MS-B86bl predicts that a neutral V vacancy (site 1 of 2) in Ta4V2C3 (P3m1) (36-atom cell) has an average DOS within approximately ±0.4 eV of the Fermi level of 0.450 states/eV per atom.
HISS predicts that Ca5Ga2Al (Fmmm) has an average DOS within approximately ±0.4 eV of the Fermi level of 0.507 states/eV per atom.
hybrid DFT (HSE06) gives a Cd-on-Ga substitution (Cd$_{Ga}$) (12-fold site) in LaCu$_4$Ga$_6$ (No. 187) (1/18 substitution) an average DOS within approximately ±0.4 eV of the Fermi level of 0.263 states/eV per atom.
hybrid DFT (HSE06) predicts that a neutral Ba vacancy (V$_{Ba}$) (8-fold site) in Ba$_3$CaMg$_2$ (No. 123) (supercell size: 24 atoms) has an average DOS within approximately ±0.4 eV of the Fermi level of 1.025 states/eV per atom.
optB88-vdW predicts that LaYGeSe (No. 160) has an average DOS within approximately ±0.4 eV of the Fermi level of 0.332 states/eV per atom.
DFT-PBEsol predicts that Ti substituting for Mn in TaMn4Rh (F-43m) (1 in 16) (remark: doubtful: the average over energy may be far from the value at the Fermi level itself, and can even change the other way) has an average DOS within approximately ±0.4 eV of the Fermi level of 1.238 states/eV per atom.
DFT (r2SCAN) gives CaNbBi$_2$O$_8$ (No. 65) an average DOS within approximately ±0.4 eV of the Fermi level of 0.155 states/eV per atom.
r²SCAN-L predicts that MgScNi (No. 123) has an average DOS within approximately ±0.4 eV of the Fermi level of 0.648 states/eV per atom.